r2SCAN run on Zr3CN2 (space group #164), (10-12)-oriented surface, Zr3CN2-terminated, with Zr3CN2 beneath finished: work function = 2.48 eV
r2SCAN run on C15 ThMg2, (110)-oriented surface, Mg-terminated, with ThMg beneath and, on the other side, ThMg-terminated, with Mg beneath finished: mean surface energy = 1.08 J/m², mean tensile surface stress averaged over directions = 0.6 N/m
r2SCAN run on BaNi2Al5 (space group #71), (011)-oriented surface, terminated by a half layer of Ba, with Al beneath finished: tensile surface stress averaged over directions = 0.1 N/m
HSE06 run on chalcopyrite silver aluminum sulfide (space group #122), point defect V_Al finished: transition level above valence band (-2/-3) = 1.87 eV, transition level below conduction band (-2/-3) = 1.29 eV
r2SCAN run on Ti2Ge (space group #189), (10-10)-oriented surface, Ti-terminated, with Ge, Ti and Ti2Ge beneath finished: work function = 3.97 eV
r2SCAN+rVV10 run on tin selenohypodiphosphate (Sn2P2Se6) (space group #14), (001)-oriented surface, Se-terminated, with Sn beneath, from the bulk band edges finished: electron affinity = 4.15 eV
r2SCAN run on chrome carbide (Cr3C2) (space group #63), (100)-oriented surface, Cr3C2-terminated, with Cr3C2 beneath finished: work function = 4.35 eV
r2SCAN with HSE06 band edges run on barium titanate (BaTiO3) (space group #20), point defect Sm_Ba, 8c site (0.01, 0.33, 0.1), most favorable growth conditions for this defect (remark: further charges may be stable) finished: formation energy with Fermi level in mid gap = -1.27 eV